DFT (r2SCAN) run on rhombohedral KInO2 (space group R-3m) finished: bulk modulus = 101 GPa
DFT (r2SCAN) run on trigonal In2WO4 (space group P-3m1) finished: calculated Kane energy of the transition across the least direct gap = 2.06 eV
r2SCAN+rVV10 run on monoclinic Ba3Sb (space group C2/m) finished: volume = 49.8 Å³ per atom
AMSET without the carriers' screening of phonons (r2SCAN's bands fitted to HSE06's, with spin-orbit coupling) run on marcasite-type RuAs2 (space group Pnnm) finished: mobility of electrons at 600 K by AMSET = 47 cm²/(V s), peak power factor with electrons at 600 K by AMSET = 27.7 μW/(cm K²), Seebeck coefficient with 10¹⁹ electrons per cm³ at 600 K by AMSET = -387 μV/K, peak figure of merit with electrons at 600 K for an assumed lattice = 0.93, mobility of electrons at 600 K by AMSET along the second-best axis = 58 cm²/(V s), rate at which polar phonons scatter electrons in the pure crystal at 600 K = 55.8 per ps